interstitially incorporated Rh in amorphous Cu50Zr50, relaxed from the largest voids, site-averaged / RPBE on r2SCAN geometries (remark: not checked against measurements; a learned potential made the glass) / solution energy relative to bulk Rh: -1.09 eV
hydroxylated m-ZrO2(-111) with 4.5 bridging OH/nm², reaction O-H* + HfCl4 → O-HfCl3* + HCl at a full inhibitor layer of trimethoxy(propyl)silane (bound by Si(nPr)(OMe)3 + H* → SiC5H13O2* + CH4O; 2.3 per nm²), 1.33 nm² periodic slab model / r2SCAN+rVV10 (remark: not checked against measurements; other bonds change too) / ETS relative to the separated reactants: 0.65 eV / transition-state energy relative to the adsorbed state: 1.07 eV / change in transition-state energy due to the inhibitor (inhibited − uninhibited, most favorable site on each): 3.02 eV / energy change of reaction from isolated reactants to adsorbed products: 0.60 eV / reaction energy from the separated reactants to the separated products: -0.05 eV